crystal, symmetry, functional, formation energy [eV per atom]
monoclinic NaLiRu₂Se₆, C2, r2SCAN, -0.51